Formula	System	Method	Remark	Result
a free-standing (111) film of 2 cation layers cut from polar orthorhombic (Pca21) Hf0.5Zr0.5O2	polar axis c, Hf and Zr in alternate planes, with 4 H2O taken up on each face per 45 Å² cell	r²SCAN+rVV10	not checked against measurements	polar displacement at the film centre normalised to bulk, projected on the bulk polarisation direction 73 %; size of the in-plane polar shift between the cation and anion sublattices in the middle of the film 0.221 Å; out-of-plane cation displacement relative to the anions at the slab centre (towards the positive face) 0.050 Å
polar o-phase (Pca21) ZrO2 (101) film with 12 layers of metal ions and vacuum on both sides	polar c axis, 37 Å² surface cell with 3 H2O adsorbed per face and 1 H⁺ moved from the P+ face to the P− face	r²SCAN+rVV10	not checked against measurements	polar displacement at the film centre normalised to bulk, projected on the bulk polarisation direction 105 %; size of the in-plane polar shift between the cation and anion sublattices in the middle of the film 0.207 Å; out-of-plane cation displacement relative to the anions at the slab centre (towards the positive face) 0.224 Å
polar o-phase (Pca21) HfO2 (100) film with 4 layers of metal ions and vacuum on both sides	polar along c, each face carrying 2 H2O per 25 Å² surface cell	r²SCAN+rVV10	not checked against measurements	polar displacement at the film centre normalised to bulk, projected on the bulk polarisation direction 103 %; size of the in-plane polar shift between the cation and anion sublattices in the middle of the film 0.295 Å; magnitude of the out-of-plane cation off-centering relative to the anions at the slab center 0.000 Å